Calculated properties

A C atom (bonded to N and 3 C) of intact adsorbed tBuNH2 on bare Mo(110) (coverage 0.89 per nm²) was studied in r2SCAN on r2SCAN+rVV10 geometries, where its Bader charge of C (ground state) equals 0.38 e, its Bader charge of C (with the core hole, counting its charge) equals -0.72 e and its adsorbate's gain of Bader electrons with the core hole (which overstates the charge transfer) equals 0.40. Within harmonic transition-state theory on rev-vdW-DF2, the reaction Rh(EtCp)(cod)* → Rh(EtCp)* + cod* on Rh(111) precovered with 5.7 CO per nm² (1.57 nm² cell, cod: 1,5-cyclooctadiene) (remark: this method missed its lab check on clean surfaces' barriers; the barrier may be too high, as the path starts above the reactants' lowest state; any barrier to entering the layer is left out; DFT didn't follow the whole path; may be too fast, as any rise to the separated fragments isn't counted) is found to have a log10 of the reaction probability per collision from the gas (300 °C, if the layer doesn't block it) of -0.2. one O atom on free-standing graphene with a divacancy whose 4 rim atoms each carry one H was studied in rev-vdW-DF2 on r2SCAN+rVV10 geometries (remark: r2SCAN+rVV10 missed the one such barrier measured; only between two bound sites, not for getting free; a lower state that displaces an atom of the sheet isn't counted; partly strain, at r2SCAN+rVV10's lattice constant), where its barrier to pass through the sheet from its deepest site equals 0.92 eV. Within ωB97M-V//r2SCAN+rVV10, the reaction GeH4(g) + H* → GeH3* + H2(g) (exchange with a surface group; the molecule's Ge atom gives one of its own H atoms to the leaving group, and takes the surface's) at a surface Sn atom next to Ge on Ge(001)-2x1:H (2.56 nm² surface cell) (remark: not checked against measurements; the path's product lies well above the lowest) is found to have a reaction energy (from the separated reactants to the separated products) of 0.78 eV, a reaction energy (from the separated reactants to the adsorbed products, before desorption) of 0.69 eV and a desorption energy of the gaseous product of 0.08 eV. Within DFT (PBEsol), the band of the C-C stretch of CH bonded to two C (mixed with the bend of CH bonded to two C; the 3rd highest in wavenumber of 4 such; one mode per cell) at the reacting site after the step O-H* + SiPh(OMe)3 → O-SiPh(OMe)2* + MeOH on amorphous SiO2 with 4.1 OH/nm² (cell area 1.5 nm²) (remark: one small patch, and a learned potential made the glass; the product may have lower forms) is found to have a mean length of the stretching bonds of 1.402 Å. Within DFT (r2SCAN), a Ga atom (bonded to 6 O; 3.77 Å from the defect) at an O vacancy holding one H (charge +1; as H on metal; the missing O was bonded to 1 In and 2 Ga; nearest metals Ga at 1.8 Å, Ga at 1.9 Å, In at 2.1 Å, Ga at 3.0 Å and Ga at 3.3 Å) in amorphous In-Ga oxide (In:Ga = 1:2) (remark: such values missed their lab check; a learned potential made the glass) is found to have a quadrupole coupling C_Q of ⁷¹Ga of 5.7 MHz and a field-gradient asymmetry η of 0.80. A free-standing 1.09 nm thick (110) film of tantalum mononitride in Fm-3m (conduction along [1-10] at 300 K, 7 atomic planes thick) was studied in RPBE on rescaled r2SCAN geometries (remark: not checked against measurements), where its ballistic conductance per width equals 9.35 G₀/nm, its ballistic conductance per cross-sectional area equals 0.660 ×10¹⁵ S/m², its ratio to the bulk's ballistic conductance per area equals 0.408, its ratio to the bulk's conductivity (at the same constant relaxation time) equals 0.182 and its share of the ballistic conductance in the majority spin channel equals 53 %. bcc-W(110)/rs-TaN(111)/bcc-W(110) with an N-terminated, 7-atomic-layer TaN film (stack listed bottom to top, 6:5:6 surface unit cells, maximum strain 1.3%, twist between close-packed rows of successive crystals 19° then 19°) was studied in RPBE (remark: the same calculation in r2SCAN missed its lab check; an idealized interface), where its work of adhesion (between the lower W and the TaN) equals 1.95 J/m². Within rev-vdW-DF2, an ordered monolayer of the alcohol C18H38O (R-OH → RO* + ½ H2, R = octadecyl) on Al(111) (clean surface) (4.84 molecules/nm², 1 per cell) is found to have a number of gauche bonds in the tails of 0 per cell, a mean number of bonds to the surface of 2 per molecule and a mean bond length from the molecule's O to the surface's Al of 1.95 Å. Within vdW-DF2, the methanol/Nb(110) adsorption system with a clean substrate surface (coverage 0.81 per nm², reacted: split into CH3O (on Nb) and H (on Nb), 1 O-H bond opened) (remark: the same calculation in r2SCAN+rVV10 missed its lab check; other products may be lower) is found to have a reactive adsorption energy from the gas (negative if exothermic) of -2.98 eV. Within HSE06 on r2SCAN geometries, an H atom (neighbours Ga at 1.65 Å (which has 3 O), Zn at 1.96 Å (3 O); nearest O at 2.80 and 2.90 Å) at an O vacancy holding two H (charge +2; as one H on metal and a hydroxyl; the missing O was bonded to 1 Ga and 2 Zn; nearest metals Ga at 1.9 Å, Zn at 2.0 Å, Zn at 2.5 Å, Ga at 3.3 Å and Zn at 3.4 Å) in amorphous multicomponent oxide with In, Ga and Zn cations in a mole ratio of 1:1:2 (remark: such values missed their lab check, which had only other elements; a learned potential made the glass) is found to have a quadrupole coupling C_Q of ²H of 0.063 MHz and a field-gradient asymmetry η of 0.15. Within DFT (r2SCAN), a free-standing 1.16 nm diameter [110] nanowire of AuAl2 in Fm-3m (25 atoms per repeat, as Al16Au9, 300 K, current along the wire) (remark: not checked against measurements) is found to have a ballistic conductance (Fermi level shifted by -0.2 eV) of 8.65 G₀, a ballistic conductance (Fermi level shifted by -0.1 eV) of 8.96 G₀, a ballistic conductance (Fermi level shifted by +0.1 eV) of 8.96 G₀ and a ballistic conductance (Fermi level shifted by +0.2 eV) of 8.32 G₀. An Ag dopant on an Al site (Ag_Al) in aluminum nitride (charge +1, spin 3/2, about C3v symmetry, nucleus: N with 4 Al at 1.87 to 1.90 Å, 4.8 Å from the atom with the most spin, mean of 6 alike) was studied in hybrid DFT (HSE06), where its isotropic ¹⁴N hyperfine coupling a equals 0.77 MHz, its axial ¹⁴N hyperfine coupling b (A∥ = a + 2b) equals 0.65 MHz, its quadrupole coupling eQVzz/h of ¹⁴N equals -0.05 MHz, its net spin on the atom (in its Voronoi cell) equals 0.032 electrons, its net s spin on the atom (in its PAW sphere) equals 0.001 electrons and its net p spin on the atom (in its PAW sphere) equals 0.024 electrons. Within DFT (PBEsol), the band of the O-H stretch of OH bonded to three Y (one mode per cell) at the reacting site after the step O-H* + MoO2Cl2 → O-MoO2Cl* + HCl on hydroxylated cubic bixbyite Y2O3(111) at a bridging OH coverage of 3.1 per nm² (cell area 1.9 nm²) (remark: not checked against measurements; the product may have lower forms) is found to have an infrared intensity (per cell, field normal to the surface) of 21 km/mol. A C interstitial defect (C_i) in zinc(II) oxide (orientation-averaged, 1E20 defects/cm3, defect charge +1 e, 1 unpaired e⁻, free-carrier scattering not included) was studied in HSE06 (partly with r2SCAN force constants) + T-matrix and Boltzmann transport (remark: the same calculation in r2SCAN missed its lab check on dopants that give free carriers; the defect's scattering is probably a little low; leaves out scattering by the defect's spin or reorientation; from a small supercell, whose images affect the defect strongly; rough, as an atom is too loosely held to be harmonic), where its lattice thermal conductivity at 300 K (free paths limited by boundaries to 20 nm) equals 8.73 W/(m K), its lattice thermal conductivity at 300 K (free paths limited by boundaries to 100 nm) equals 15.3 W/(m K) and its lattice thermal conductivity at 300 K (free paths limited by boundaries to 1000 nm) equals 24.3 W/(m K). Zn on Al's site next to interstitial H in alpha-Al2O3 in R-3c (charge +2, spin 1, about C1 symmetry, nucleus: Al with 6 O at 1.83 to 2.02 Å, 2.0 Å from the atom with the most spin) was studied in hybrid DFT (HSE06), where its quadrupole coupling eQVzz/h of ²⁷Al equals 5.80 MHz, its field-gradient asymmetry η equals 0.21, its net spin on the atom (in its Voronoi cell) equals -0.010 electrons, its net s spin on the atom (in its PAW sphere) equals -0.003 electrons, its net p spin on the atom (in its PAW sphere) equals -0.006 electrons and its net d spin on the atom (in its PAW sphere) equals -0.003 electrons. Within r2SCAN+rVV10, an isolated N2 molecule on free-standing graphene with a di-vacancy rimmed by 4 substitutional N atoms (at the transition state for permeation) (remark: the gas bonds to the opening on its way, and may stay there; the molecule splits and forms again on the way) is found to have a harmonic wavenumber of the guest with the sheet held still (highest mode) of 970 cm-1, a harmonic wavenumber of the guest with the sheet held still (2nd highest mode) of 895 cm-1, a harmonic wavenumber of the guest with the sheet held still (3rd highest mode) of 612 cm-1, a harmonic wavenumber of the guest with the sheet held still (4th highest mode) of 488 cm-1, a harmonic wavenumber of the guest with the sheet held still (5th highest mode) of 348 cm-1 and an imaginary wavenumber along the path with the sheet held still of 321 cm-1. Within HSE06 on r2SCAN+rVV10 geometries, monoclinic (P21/c) Hf0.25Zr0.75O2 with Sr on 3.12% of the cation sites and compensating vacancies on 1.56% of the O sites (stress-free, one quasi-random Zr24Hf7SrO63 cell) (remark: not checked against measurements) is found to have an energy relative to the polar Pca21 phase of -51.5 meV per formula unit. B on Si's site next to Mg on Si's site in 4H-SiC in P63mc (4H polytype, charge 0, C1 symmetry, local vibrational mode: the 2nd highest of 3, in a phonon gap) was studied in DFT (r2SCAN) (remark: the ground state's spin is unsure), where its share of the mode's kinetic energy (on a C 1.75 Å from the defect's B) equals 0.28, its share of the mode's kinetic energy (on a C 1.76 Å from the defect's B) equals 0.26, its share of the mode's kinetic energy (on the defect's B) equals 0.13, its share of the mode's kinetic energy (on a C 1.67 Å from the defect's B) equals 0.04, its share of the mode's kinetic energy (on a C 1.79 Å from the defect's B) equals 0.02 and its share of the mode's kinetic energy (on a nearby C) equals 0.02. Within r2SCAN+rVV10, an unsupported 6-cation-layer (010) slab cleaved from ferroelectric o-ZrO2 (Pca21) (2 La_Zr (top cation layer) + 1 V_O per 2×1 cell, cell area 54 Å², clean slab, polar axis ∥ [001]) (remark: this method missed its lab check; includes a lasting rearrangement of the host; the doped film is only metastable with the dopants in the middle) is found to have a segregation energy from the film's middle (negative if favorable) of -0.617 eV per La. Within DFT (PBEsol), a (001) superlattice of perovskite BaTiO3 and BaZrO3 (3 and 1 cation planes in turn, stress-free, space group Pmc21, pseudocubic axes a ≤ b, single domain at 0 K and fixed strain) (remark: the same calculation in r2SCAN+rVV10 missed its lab check; the cell is polar, so this may be a frozen ferroelectric's response) is found to have a lowest principal static permittivity of 26.2, a middle principal static permittivity of 36.2 and a highest principal static permittivity of 103. Within hybrid DFT (HSE06), Ir on In's site in zinc-blende InSb in F-43m is found to have a distance from the Ir atom to its nearest neighbour, Sb (charge 0) of 2.55 Å and a displacement of the Ir atom from the lattice site (charge 0) of 0.18 Å. Within DFT-LDA, a heterobilayer of HfSSe over HfS2, stacked AbC AcB, with atomic planes Se, Hf, S from the bottom up in the upper layer (site order bottom to top, uppercase = anion, coherently strained layers) (remark: not checked against measurements) is found to have an interlayer spacing between the facing atomic planes of 2.934 Å, an electrostatic potential step (vacuum above minus below) of 116.3 mV, an interlayer shear mode of rigid layers of 13.5 cm-1 and an interlayer breathing mode of rigid layers of 32.3 cm-1. loss of one Cl atom from adsorbed AlClF2 to the surface, forming AlF2* and Cl*, on Al-terminated Ni2Al3(10-11) was studied in harmonic transition-state theory on optB88-vdW//rev-vdW-DF2 (remark: the same calculation in rev-vdW-DF2 missed its lab check on barriers), where its log10 of the forward rate constant in s⁻¹ (200 °C) equals 8.5, its log10 of the forward rate constant in s⁻¹ (300 °C) equals 9.3, its log10 of the forward rate constant in s⁻¹ (400 °C) equals 9.9, its log10 of the backward rate constant in s⁻¹ (300 °C, per site at unit coverages) equals 10.6 and its log10 of the reaction probability per collision from the gas (300 °C) equals 0.0. Within rev-vdW-DF2, CH3CH2OH adsorbed on Ru(0001) with a precoverage of 5.9 CH3 nm⁻² (surface cell area 1.02 nm²) is found to have a C-H bond length within the adsorbate of 1.10 Å, a C-C bond length within the adsorbate of 1.51 Å, a C-O bond length within the adsorbate of 1.45 Å and a O-H bond length within the adsorbate of 0.99 Å. a ferroelectric o-phase (Pca21) ZrO2 (001) layer between two grounded Ti-terminated TiN (111) contacts (8 cation planes thick, rock-salt TiN strained to fit the film, abrupt single-domain model, polarization counted from cubic fluorite, with 1/2 O removed for each outermost cation at its top interface, polarized toward the top interface) was studied in PBEsol with a finer k-mesh on r2SCAN+rVV10 geometries (remark: not checked against measurements; includes any change in the interface's reconstruction), where its energy change from the stoichiometric interface (relative to O2 at 0 K, uncorrected) equals 5.11 eV per O removed. Within DD-r2SCAN, a Li–Be defect pair (Li_Ga–Be_i) in gallium(III) nitride (ground-state configuration in each charge state) (remark: not checked against measurements) is found to have a relaxation volume (charge +1, Fermi level at the valence band top) of 2.5 Å³, a relaxation volume (charge +1, Fermi level at the conduction band bottom) of 8.5 Å³, a slope of the formation energy with tensile biaxial strain in the (001) plane (charge +1, Fermi level at the valence band top) of -80 meV/%, a slope of the formation energy with tensile strain under uniaxial stress along [100] (charge +1, Fermi level at the valence band top, minimum over orientations) of -46 meV/% and a slope of the formation energy with tensile strain under uniaxial stress along [100] (charge +1, Fermi level at the valence band top, maximum over orientations) of 12 meV/%. [Cu(C2H4NO2)3]⁻ in aqueous solution (distorted square pyramidal, doublet, ligand bound by 3 amine N and 2 carboxyl O; ligand, in any protonation state: glycinate) was studied in ωB97M-V/SMD//B3LYP-D4 with no outer waters, where its HOMO energy equals -9.188 eV, its LUMO energy (may be a diffuse state) equals 0.032 eV, its continuum solvation energy equals -422.9 kJ/mol and its dipole moment (about the center of mass) equals 22.08 D. A Si–Cu defect pair (Si_Hf–Cu_i) in baddeleyite-type hafnia (charge +2, spin 1/2, about C1 symmetry, nucleus: O with 1 Si at 1.84 Å, 1 Cu at 1.91 Å and 2 Hf at 2.40 to 2.42 Å, 1.91 Å from the atom with the most spin) was studied in hybrid DFT (HSE06), where its principal ¹⁷O hyperfine value (smallest in size) equals -13.7 MHz, its principal ¹⁷O hyperfine value (middle in size) equals -13.8 MHz, its principal ¹⁷O hyperfine value (largest in size) equals -66.7 MHz and its core-polarization part of the isotropic ¹⁷O hyperfine coupling equals 14.1 MHz. Within PBEsol ΔSCF on r2SCAN+rVV10 geometries, a C atom (bonded to H and 2 C, and to Ti of the surface) of intact adsorbed MgCp2 on bare TiN(100) (coverage 0.86 per nm²) (remark: its lab check passed, but had no case like this; partly dissociated, with a bond stretched by over 18%) is found to have a core-level C 1s binding energy (from the Fermi level, calibrated to one measured line) of 284.79 eV. Within optB88-vdW//rev-vdW-DF2, the reaction Al(Cp)* → Al* + (Cp)* on Al-terminated D023-ZrAl3(110) (remark: this method puts whole depositions too far uphill) is found to have a reaction energy (each species adsorbed separately) of -0.07 eV. An O atom (bonded to 2 In and 1 Ga; 3.98 Å from the defect) at an O vacancy with one H 2.8 Å away (charge -1; as H on metal; the missing O was bonded to 3 In and 1 Ga; the metals nearest to the vacant site are Ga at 1.4 Å, In at 2.0 Å, In at 2.5 Å, In at 3.6 Å and Ga at 3.9 Å) in amorphous multicomponent oxide with In, Ga and Zn cations in a mole ratio of 3:1:1 was studied in LAK on r2SCAN geometries (remark: such values missed their lab check; a learned potential made the glass; metals trap two of the electrons, and in HSE06 such forms are almost never as stable as charge +1), where its quadrupole coupling C_Q of ¹⁷O equals -2.82 MHz.